Computed values

## Ca<sub>2</sub>Cl<sub>2</sub>FH (P-4m2, #115)
SevenNet-0+D3(BJ) (machine-learned potential) results
bulk modulus: 58 GPa

## ilmenite-type LN, substitutional K impurity at the Li site (K<sub>Li</sub>), on 1 of 8 sublattice sites
HSE06 results
calculated largest gap near E<sub>F</sub>: 5.500 eV
calculated energy of the lowest unoccupied state relative to the highest occupied state: 5.500 eV
expt.: undoped LiNbO3 (trigonal, R3c): band gap 4.0 eV

## Sc-Zn-Al compound Sc<sub>2</sub>Zn<sub>3</sub>Al (P6<sub>3</sub>/mmc, #194), (10-10) surface plane, thickness t = 9.1 Å
PBEsol results
vacuum work function: 3.54 eV

## Ag-Al compound Ag<sub>2</sub>Al (P-62m, #189), neutral interstitial Al (Al<sub>i</sub>), simulation box of 27 atoms
SG4 results
density of electronic states g(E) within roughly 0.4 eV on either side of the Fermi level: 0.253 states/eV per atom